Calculated properties

monoclinic HfO2 (P2_1/c), C_O–V_O, charge -1, spin 1/2, on the O site with 4 Hf at a mean 2.20 Å and the O site with 3 Hf at a mean 2.08 Å, about C1 symmetry, nucleus: Hf with 5 O at 2.09 to 2.20 Å and 1 C at 2.11 Å, 4.1 Å from the atom with the most spin
functional: HSE06
remark: hardly checked against measurements for such a metal; the orbital term is left out, and may be large; the isotropic part lacks core polarization
isotropic ¹⁷⁷Hf hyperfine coupling a: 19.3 MHz
axial ¹⁷⁷Hf hyperfine coupling b (A∥ = a + 2b): 4.30 MHz

freestanding ZrO2 membrane with (100) faces and 8 cation layers, derived from the polar oIII polymorph (Pca2_1), polarization along c, fluorine substituted for oxygen 2:1 on both surfaces, 2 O replaced per surface per 26 Å² cell
functional: PBEsol on r2SCAN+rVV10 geometries
remark: not checked against measurements
surface energy (mean of both faces, relative to the crystal and free HF and H2O at 0 K): -1.04 J/m2
energy relative to the bulk monoclinic (P21/c) phase and free HF and H2O at 0 K: -156.0 meV per cation
energy of the crystal that it was cut from relative to the bulk monoclinic (P21/c) phase: 52.3 meV per cation
energy change from the bare film (per O replaced by 2 F, taking up HF and giving off H2O, negative if favorable): -2.008 eV
magnitude of the difference between its faces' vacuum levels: 0.00 eV